{"compound": "trigonal Be2CaP2", "space_group": "P-3m1, no. 164", "system": "temperature: 300", "method": "Boltzmann equation in PET-MAD, on a structure that the potential relaxed and DFT didn't", "ratio of coherences' conductivity κC to total lattice thermal conductivity at room temperature (Boltzmann equation, machine-learned force field) [%]": 0.48, "4-phonon scattering normalised by total scattering for heat-transporting modes at room temperature (phonon Boltzmann equation, MLFF) [%]": 5.5, "phonon mean free path at which the normalized cumulative κL reaches 0.5 (BTE with an MLFF, T = 300 K) [nm]": 34.6, "a-axis lattice thermal conductivity at room temperature (BTE, machine-learned potential) [W/m·K]": 25.39, "κ_lat along the b axis at room temperature from the phonon Boltzmann equation with a machine-learned potential [W/m·K]": 25.39, "c-axis phonon thermal conductivity κph at room temperature (Boltzmann transport equation, MLFF) [W/m·K]": 17.52}
{"compound": "cubic CsN2V", "space_group": "Fd-3m, no. 227", "system": "temperature: 300", "method": "Boltzmann equation in PET-MAD, on a structure that the potential relaxed and DFT didn't", "ratio of coherences' conductivity κC to total lattice thermal conductivity at room temperature (Boltzmann equation, machine-learned force field) [%]": 22.94, "4-phonon scattering normalised by total scattering for heat-transporting modes at room temperature (phonon Boltzmann equation, MLFF) [%]": 24.0, "phonon mean free path at which the normalized cumulative κL reaches 0.5 (BTE with an MLFF, T = 300 K) [nm]": 3.3, "a-axis lattice thermal conductivity at room temperature (BTE, machine-learned potential) [W/m·K]": 5.51, "κ_lat along the b axis at room temperature from the phonon Boltzmann equation with a machine-learned potential [W/m·K]": 5.51, "c-axis phonon thermal conductivity κph at room temperature (Boltzmann transport equation, MLFF) [W/m·K]": 5.51}
{"compound": "BaSeS", "space_group": "Ima2", "system": "temperature: 300", "method": "Boltzmann equation in PET-MAD, on a structure that the potential relaxed and DFT didn't", "ratio of coherences' conductivity κC to total lattice thermal conductivity at room temperature (Boltzmann equation, machine-learned force field) [%]": 4.15, "4-phonon scattering normalised by total scattering for heat-transporting modes at room temperature (phonon Boltzmann equation, MLFF) [%]": 8.9, "phonon mean free path at which the normalized cumulative κL reaches 0.5 (BTE with an MLFF, T = 300 K) [nm]": 23.8, "a-axis lattice thermal conductivity at room temperature (BTE, machine-learned potential) [W/m·K]": 2.29, "κ_lat along the b axis at room temperature from the phonon Boltzmann equation with a machine-learned potential [W/m·K]": 2.40, "c-axis phonon thermal conductivity κph at room temperature (Boltzmann transport equation, MLFF) [W/m·K]": 2.51}
{"compound": "trigonal AlCa2Mg2N3O", "space_group": "P3m1, no. 156", "system": "temperature: 300, grain: 20", "method": "Boltzmann equation in PET-MAD, on a structure that the potential relaxed and DFT didn't", "ratio of coherences' conductivity κC to total lattice thermal conductivity at room temperature (Boltzmann equation, machine-learned force field) [%]": 4.68, "4-phonon scattering normalised by total scattering for heat-transporting modes at room temperature (phonon Boltzmann equation, MLFF) [%]": 6.3, "phonon mean free path at which the normalized cumulative κL reaches 0.5 (BTE with an MLFF, T = 300 K) [nm]": 20.0, "a-axis lattice thermal conductivity at room temperature (BTE, machine-learned potential) [W/m·K]": 9.69, "κ_lat along the b axis at room temperature from the phonon Boltzmann equation with a machine-learned potential [W/m·K]": 9.69, "c-axis phonon thermal conductivity κph at room temperature (Boltzmann transport equation, MLFF) [W/m·K]": 8.45}
{"compound": "rhombohedral Be2LaO6Sb", "space_group": "R-3, no. 148", "system": "temperature: 300, grain: 20", "method": "Boltzmann equation in PET-MAD, on a structure that the potential relaxed and DFT didn't", "ratio of coherences' conductivity κC to total lattice thermal conductivity at room temperature (Boltzmann equation, machine-learned force field) [%]": 3.43, "4-phonon scattering normalised by total scattering for heat-transporting modes at room temperature (phonon Boltzmann equation, MLFF) [%]": 5.3, "phonon mean free path at which the normalized cumulative κL reaches 0.5 (BTE with an MLFF, T = 300 K) [nm]": 44.6, "a-axis lattice thermal conductivity at room temperature (BTE, machine-learned potential) [W/m·K]": 8.07, "κ_lat along the b axis at room temperature from the phonon Boltzmann equation with a machine-learned potential [W/m·K]": 8.07, "c-axis phonon thermal conductivity κph at room temperature (Boltzmann transport equation, MLFF) [W/m·K]": 6.63}
{"compound": "cubic BiCsKLiO3", "space_group": "P213, no. 198", "system": "temperature: 300", "method": "Boltzmann equation in PET-MAD, on a structure that the potential relaxed and DFT didn't", "ratio of coherences' conductivity κC to total lattice thermal conductivity at room temperature (Boltzmann equation, machine-learned force field) [%]": 32.00, "4-phonon scattering normalised by total scattering for heat-transporting modes at room temperature (phonon Boltzmann equation, MLFF) [%]": 12.0, "phonon mean free path at which the normalized cumulative κL reaches 0.5 (BTE with an MLFF, T = 300 K) [nm]": 12.6, "a-axis lattice thermal conductivity at room temperature (BTE, machine-learned potential) [W/m·K]": 0.71, "κ_lat along the b axis at room temperature from the phonon Boltzmann equation with a machine-learned potential [W/m·K]": 0.71, "c-axis phonon thermal conductivity κph at room temperature (Boltzmann transport equation, MLFF) [W/m·K]": 0.71}
{"compound": "orthorhombic Ga2NaTe3Tl", "space_group": "Cmcm, no. 63", "system": "temperature: 300", "method": "Boltzmann equation in PET-MAD, on a structure that the potential relaxed and DFT didn't", "ratio of coherences' conductivity κC to total lattice thermal conductivity at room temperature (Boltzmann equation, machine-learned force field) [%]": 21.79, "4-phonon scattering normalised by total scattering for heat-transporting modes at room temperature (phonon Boltzmann equation, MLFF) [%]": 11.5, "phonon mean free path at which the normalized cumulative κL reaches 0.5 (BTE with an MLFF, T = 300 K) [nm]": 14.3, "a-axis lattice thermal conductivity at room temperature (BTE, machine-learned potential) [W/m·K]": 0.55, "κ_lat along the b axis at room temperature from the phonon Boltzmann equation with a machine-learned potential [W/m·K]": 0.54, "c-axis phonon thermal conductivity κph at room temperature (Boltzmann transport equation, MLFF) [W/m·K]": 0.47}
{"compound": "cubic LaRh4Te4Y3", "space_group": "P-43m, no. 215", "system": "temperature: 300", "method": "Boltzmann equation in PET-MAD, on a structure that the potential relaxed and DFT didn't", "ratio of coherences' conductivity κC to total lattice thermal conductivity at room temperature (Boltzmann equation, machine-learned force field) [%]": 8.37, "4-phonon scattering normalised by total scattering for heat-transporting modes at room temperature (phonon Boltzmann equation, MLFF) [%]": 7.2, "phonon mean free path at which the normalized cumulative κL reaches 0.5 (BTE with an MLFF, T = 300 K) [nm]": 16.8, "a-axis lattice thermal conductivity at room temperature (BTE, machine-learned potential) [W/m·K]": 3.02, "κ_lat along the b axis at room temperature from the phonon Boltzmann equation with a machine-learned potential [W/m·K]": 3.02, "c-axis phonon thermal conductivity κph at room temperature (Boltzmann transport equation, MLFF) [W/m·K]": 3.02}
{"compound": "trigonal AlBaHSi", "space_group": "P3m1, no. 156", "system": "temperature: 300", "method": "Boltzmann equation in PET-MAD, on a structure that the potential relaxed and DFT didn't", "ratio of coherences' conductivity κC to total lattice thermal conductivity at room temperature (Boltzmann equation, machine-learned force field) [%]": 0.65, "4-phonon scattering normalised by total scattering for heat-transporting modes at room temperature (phonon Boltzmann equation, MLFF) [%]": 9.9, "phonon mean free path at which the normalized cumulative κL reaches 0.5 (BTE with an MLFF, T = 300 K) [nm]": 99.6, "a-axis lattice thermal conductivity at room temperature (BTE, machine-learned potential) [W/m·K]": 11.31, "κ_lat along the b axis at room temperature from the phonon Boltzmann equation with a machine-learned potential [W/m·K]": 11.31, "c-axis phonon thermal conductivity κph at room temperature (Boltzmann transport equation, MLFF) [W/m·K]": 7.74}
{"compound": "orthorhombic Mg2O3Zn", "space_group": "Imm2, no. 44", "system": "temperature: 300", "method": "Boltzmann equation in PET-MAD, on a structure that the potential relaxed and DFT didn't", "ratio of coherences' conductivity κC to total lattice thermal conductivity at room temperature (Boltzmann equation, machine-learned force field) [%]": 0.55, "4-phonon scattering normalised by total scattering for heat-transporting modes at room temperature (phonon Boltzmann equation, MLFF) [%]": 4.4, "phonon mean free path at which the normalized cumulative κL reaches 0.5 (BTE with an MLFF, T = 300 K) [nm]": 68.6, "a-axis lattice thermal conductivity at room temperature (BTE, machine-learned potential) [W/m·K]": 42.36, "κ_lat along the b axis at room temperature from the phonon Boltzmann equation with a machine-learned potential [W/m·K]": 28.38, "c-axis phonon thermal conductivity κph at room temperature (Boltzmann transport equation, MLFF) [W/m·K]": 29.48}
{"compound": "monoclinic CsCuRb2SiTe4", "space_group": "Cm, no. 8", "system": "temperature: 300", "method": "Boltzmann equation in PET-MAD, on a structure that the potential relaxed and DFT didn't", "ratio of coherences' conductivity κC to total lattice thermal conductivity at room temperature (Boltzmann equation, machine-learned force field) [%]": 26.09, "4-phonon scattering normalised by total scattering for heat-transporting modes at room temperature (phonon Boltzmann equation, MLFF) [%]": 15.7, "phonon mean free path at which the normalized cumulative κL reaches 0.5 (BTE with an MLFF, T = 300 K) [nm]": 7.7, "a-axis lattice thermal conductivity at room temperature (BTE, machine-learned potential) [W/m·K]": 0.31, "κ_lat along the b axis at room temperature from the phonon Boltzmann equation with a machine-learned potential [W/m·K]": 0.24, "c-axis phonon thermal conductivity κph at room temperature (Boltzmann transport equation, MLFF) [W/m·K]": 0.41}
{"compound": "orthorhombic barium orthosilicate", "system": "temperature: 300", "method": "Boltzmann equation in PET-MAD, on a structure that the potential relaxed and DFT didn't", "ratio of coherences' conductivity κC to total lattice thermal conductivity at room temperature (Boltzmann equation, machine-learned force field) [%]": 36.58, "4-phonon scattering normalised by total scattering for heat-transporting modes at room temperature (phonon Boltzmann equation, MLFF) [%]": 18.6, "phonon mean free path at which the normalized cumulative κL reaches 0.5 (BTE with an MLFF, T = 300 K) [nm]": 1.9, "a-axis lattice thermal conductivity at room temperature (BTE, machine-learned potential) [W/m·K]": 1.11, "κ_lat along the b axis at room temperature from the phonon Boltzmann equation with a machine-learned potential [W/m·K]": 1.01, "c-axis phonon thermal conductivity κph at room temperature (Boltzmann transport equation, MLFF) [W/m·K]": 0.72}
{"compound": "AgZn2ScO4", "space_group": "P-3m1", "system": "temperature: 300", "method": "Boltzmann equation in PET-MAD, on a structure that the potential relaxed and DFT didn't", "ratio of coherences' conductivity κC to total lattice thermal conductivity at room temperature (Boltzmann equation, machine-learned force field) [%]": 1.06, "4-phonon scattering normalised by total scattering for heat-transporting modes at room temperature (phonon Boltzmann equation, MLFF) [%]": 11.6, "phonon mean free path at which the normalized cumulative κL reaches 0.5 (BTE with an MLFF, T = 300 K) [nm]": 45.0, "a-axis lattice thermal conductivity at room temperature (BTE, machine-learned potential) [W/m·K]": 20.59, "κ_lat along the b axis at room temperature from the phonon Boltzmann equation with a machine-learned potential [W/m·K]": 20.59, "c-axis phonon thermal conductivity κph at room temperature (Boltzmann transport equation, MLFF) [W/m·K]": 10.88}
{"compound": "tetragonal ordered Mg0.5Zn0.5S", "space_group": "P-4m2, no. 115", "system": "temperature: 300", "method": "Boltzmann equation in PET-MAD, on a structure that the potential relaxed and DFT didn't", "ratio of coherences' conductivity κC to total lattice thermal conductivity at room temperature (Boltzmann equation, machine-learned force field) [%]": 0.33, "4-phonon scattering normalised by total scattering for heat-transporting modes at room temperature (phonon Boltzmann equation, MLFF) [%]": 9.0, "phonon mean free path at which the normalized cumulative κL reaches 0.5 (BTE with an MLFF, T = 300 K) [nm]": 109.4, "a-axis lattice thermal conductivity at room temperature (BTE, machine-learned potential) [W/m·K]": 22.46, "κ_lat along the b axis at room temperature from the phonon Boltzmann equation with a machine-learned potential [W/m·K]": 22.46, "c-axis phonon thermal conductivity κph at room temperature (Boltzmann transport equation, MLFF) [W/m·K]": 17.16}
{"compound": "tetragonal CuOTl", "space_group": "I4/m, no. 87", "system": "temperature: 300", "method": "Boltzmann equation in PET-MAD, on a structure that the potential relaxed and DFT didn't", "ratio of coherences' conductivity κC to total lattice thermal conductivity at room temperature (Boltzmann equation, machine-learned force field) [%]": 19.64, "4-phonon scattering normalised by total scattering for heat-transporting modes at room temperature (phonon Boltzmann equation, MLFF) [%]": 31.3, "phonon mean free path at which the normalized cumulative κL reaches 0.5 (BTE with an MLFF, T = 300 K) [nm]": 9.4, "a-axis lattice thermal conductivity at room temperature (BTE, machine-learned potential) [W/m·K]": 0.67, "κ_lat along the b axis at room temperature from the phonon Boltzmann equation with a machine-learned potential [W/m·K]": 0.67, "c-axis phonon thermal conductivity κph at room temperature (Boltzmann transport equation, MLFF) [W/m·K]": 0.80}
{"compound": "orthorhombic Ba11InSb9", "space_group": "Iba2, no. 45", "system": "temperature: 300", "method": "Boltzmann equation in PET-MAD, on a structure that the potential relaxed and DFT didn't", "ratio of coherences' conductivity κC to total lattice thermal conductivity at room temperature (Boltzmann equation, machine-learned force field) [%]": 41.49, "4-phonon scattering normalised by total scattering for heat-transporting modes at room temperature (phonon Boltzmann equation, MLFF) [%]": 7.1, "phonon mean free path at which the normalized cumulative κL reaches 0.5 (BTE with an MLFF, T = 300 K) [nm]": 20.2, "a-axis lattice thermal conductivity at room temperature (BTE, machine-learned potential) [W/m·K]": 0.43, "κ_lat along the b axis at room temperature from the phonon Boltzmann equation with a machine-learned potential [W/m·K]": 0.39, "c-axis phonon thermal conductivity κph at room temperature (Boltzmann transport equation, MLFF) [W/m·K]": 0.47}
{"compound": "orthorhombic BeKP", "space_group": "Pnma, no. 62", "system": "temperature: 300", "method": "Boltzmann equation in PET-MAD, on a structure that the potential relaxed and DFT didn't", "ratio of coherences' conductivity κC to total lattice thermal conductivity at room temperature (Boltzmann equation, machine-learned force field) [%]": 4.00, "4-phonon scattering normalised by total scattering for heat-transporting modes at room temperature (phonon Boltzmann equation, MLFF) [%]": 21.0, "phonon mean free path at which the normalized cumulative κL reaches 0.5 (BTE with an MLFF, T = 300 K) [nm]": 8.8, "a-axis lattice thermal conductivity at room temperature (BTE, machine-learned potential) [W/m·K]": 1.21, "κ_lat along the b axis at room temperature from the phonon Boltzmann equation with a machine-learned potential [W/m·K]": 9.98, "c-axis phonon thermal conductivity κph at room temperature (Boltzmann transport equation, MLFF) [W/m·K]": 1.24}
{"compound": "cubic copper tantalum selenide", "space_group": "P-43m, no. 215", "system": "temperature: 300", "method": "Boltzmann equation in PET-MAD, on a structure that the potential relaxed and DFT didn't", "ratio of coherences' conductivity κC to total lattice thermal conductivity at room temperature (Boltzmann equation, machine-learned force field) [%]": 2.00, "4-phonon scattering normalised by total scattering for heat-transporting modes at room temperature (phonon Boltzmann equation, MLFF) [%]": 15.0, "phonon mean free path at which the normalized cumulative κL reaches 0.5 (BTE with an MLFF, T = 300 K) [nm]": 193.8, "a-axis lattice thermal conductivity at room temperature (BTE, machine-learned potential) [W/m·K]": 5.89, "κ_lat along the b axis at room temperature from the phonon Boltzmann equation with a machine-learned potential [W/m·K]": 5.89, "c-axis phonon thermal conductivity κph at room temperature (Boltzmann transport equation, MLFF) [W/m·K]": 5.89}
{"compound": "CuCdPtTiO6", "space_group": "P2221", "system": "temperature: 300", "method": "Boltzmann equation in PET-MAD, on a structure that the potential relaxed and DFT didn't", "ratio of coherences' conductivity κC to total lattice thermal conductivity at room temperature (Boltzmann equation, machine-learned force field) [%]": 11.54, "4-phonon scattering normalised by total scattering for heat-transporting modes at room temperature (phonon Boltzmann equation, MLFF) [%]": 10.5, "phonon mean free path at which the normalized cumulative κL reaches 0.5 (BTE with an MLFF, T = 300 K) [nm]": 20.2, "a-axis lattice thermal conductivity at room temperature (BTE, machine-learned potential) [W/m·K]": 8.17, "κ_lat along the b axis at room temperature from the phonon Boltzmann equation with a machine-learned potential [W/m·K]": 2.98, "c-axis phonon thermal conductivity κph at room temperature (Boltzmann transport equation, MLFF) [W/m·K]": 6.13}
{"compound": "rhombohedral KO4ScZn2", "space_group": "R-3m, no. 166", "system": "temperature: 300", "method": "Boltzmann equation in PET-MAD, on a structure that the potential relaxed and DFT didn't", "ratio of coherences' conductivity κC to total lattice thermal conductivity at room temperature (Boltzmann equation, machine-learned force field) [%]": 2.11, "4-phonon scattering normalised by total scattering for heat-transporting modes at room temperature (phonon Boltzmann equation, MLFF) [%]": 7.4, "phonon mean free path at which the normalized cumulative κL reaches 0.5 (BTE with an MLFF, T = 300 K) [nm]": 26.6, "a-axis lattice thermal conductivity at room temperature (BTE, machine-learned potential) [W/m·K]": 17.36, "κ_lat along the b axis at room temperature from the phonon Boltzmann equation with a machine-learned potential [W/m·K]": 17.36, "c-axis phonon thermal conductivity κph at room temperature (Boltzmann transport equation, MLFF) [W/m·K]": 5.32}
{"compound": "trigonal Al3KP4Sn", "space_group": "P3m1, no. 156", "system": "temperature: 300", "method": "Boltzmann equation in PET-MAD, on a structure that the potential relaxed and DFT didn't", "ratio of coherences' conductivity κC to total lattice thermal conductivity at room temperature (Boltzmann equation, machine-learned force field) [%]": 0.86, "4-phonon scattering normalised by total scattering for heat-transporting modes at room temperature (phonon Boltzmann equation, MLFF) [%]": 11.6, "phonon mean free path at which the normalized cumulative κL reaches 0.5 (BTE with an MLFF, T = 300 K) [nm]": 27.0, "a-axis lattice thermal conductivity at room temperature (BTE, machine-learned potential) [W/m·K]": 13.88, "κ_lat along the b axis at room temperature from the phonon Boltzmann equation with a machine-learned potential [W/m·K]": 13.88, "c-axis phonon thermal conductivity κph at room temperature (Boltzmann transport equation, MLFF) [W/m·K]": 2.28}
{"compound": "SrLaMgTaN4", "space_group": "P21/c", "system": "temperature: 300", "method": "Boltzmann equation in PET-OMat, on a structure that the potential relaxed and DFT didn't", "ratio of coherences' conductivity κC to total lattice thermal conductivity at room temperature (Boltzmann equation, machine-learned force field) [%]": 9.12, "4-phonon scattering normalised by total scattering for heat-transporting modes at room temperature (phonon Boltzmann equation, MLFF) [%]": 5.3, "phonon mean free path at which the normalized cumulative κL reaches 0.5 (BTE with an MLFF, T = 300 K) [nm]": 34.6, "a-axis lattice thermal conductivity at room temperature (BTE, machine-learned potential) [W/m·K]": 2.83, "κ_lat along the b axis at room temperature from the phonon Boltzmann equation with a machine-learned potential [W/m·K]": 4.68, "c-axis phonon thermal conductivity κph at room temperature (Boltzmann transport equation, MLFF) [W/m·K]": 4.23}
{"compound": "orthorhombic AgCdRbSeTe", "space_group": "Pnma, no. 62", "system": "temperature: 300", "method": "Boltzmann equation in PET-MAD, on a structure that the potential relaxed and DFT didn't", "ratio of coherences' conductivity κC to total lattice thermal conductivity at room temperature (Boltzmann equation, machine-learned force field) [%]": 27.06, "4-phonon scattering normalised by total scattering for heat-transporting modes at room temperature (phonon Boltzmann equation, MLFF) [%]": 17.2, "phonon mean free path at which the normalized cumulative κL reaches 0.5 (BTE with an MLFF, T = 300 K) [nm]": 9.6, "a-axis lattice thermal conductivity at room temperature (BTE, machine-learned potential) [W/m·K]": 0.40, "κ_lat along the b axis at room temperature from the phonon Boltzmann equation with a machine-learned potential [W/m·K]": 0.56, "c-axis phonon thermal conductivity κph at room temperature (Boltzmann transport equation, MLFF) [W/m·K]": 0.42}
{"compound": "LiScS2", "space_group": "R-3m", "system": "temperature: 300, grain: 20", "method": "Boltzmann equation in PET-MAD, on a structure that the potential relaxed and DFT didn't", "ratio of coherences' conductivity κC to total lattice thermal conductivity at room temperature (Boltzmann equation, machine-learned force field) [%]": 3.63, "4-phonon scattering normalised by total scattering for heat-transporting modes at room temperature (phonon Boltzmann equation, MLFF) [%]": 15.8, "phonon mean free path at which the normalized cumulative κL reaches 0.5 (BTE with an MLFF, T = 300 K) [nm]": 13.2, "a-axis lattice thermal conductivity at room temperature (BTE, machine-learned potential) [W/m·K]": 7.18, "κ_lat along the b axis at room temperature from the phonon Boltzmann equation with a machine-learned potential [W/m·K]": 7.18, "c-axis phonon thermal conductivity κph at room temperature (Boltzmann transport equation, MLFF) [W/m·K]": 2.25}